r2SCAN meta-GGA run on ScMn7Co16Si8 (space group Fm-3m) finished: ΔHf = -0.49 eV/atom
r2SCAN meta-GGA run on tetragonal Mn2PtAl (space group I4/mmm) finished: ΔHf = -0.60 eV/atom
r2SCAN meta-GGA run on LaCo2Cu3 (space group Cmmm) finished: ΔHf = -0.03 eV/atom
HSE06 hybrid DFT run on cubic LiCuMg6O8 (space group Fm-3m) finished: ΔHf = -2.37 eV/atom
r2SCAN meta-GGA run on monoclinic Sr2SmMgN3 (space group P21) finished: ΔHf = -0.99 eV/atom
r²SCAN+U run on triclinic Cu2NiO3 (space group P-1) finished: ΔHf = -0.93 eV/atom
r²SCAN+rVV10 run on triclinic VSnAs2 (space group P-1) finished: ΔHf = -0.32 eV/atom
r2SCAN meta-GGA run on monoclinic SrCaFe2As3P (space group Pm) finished: ΔHf = -0.78 eV/atom
r2SCAN meta-GGA run on cubic Re3N4 (space group I-43d) finished: ΔHf = 0.29 eV/atom
r2SCAN meta-GGA run on orthorhombic SrCa4Si2 (space group Pmc21) finished: ΔHf = -0.43 eV/atom
r2SCAN meta-GGA run on orthorhombic Au2AgGa (space group Pmmn) finished: ΔHf = -0.07 eV/atom
r²SCAN+U run on monoclinic Zn11Fe2O14 (space group P2/m) finished: ΔHf = -1.69 eV/atom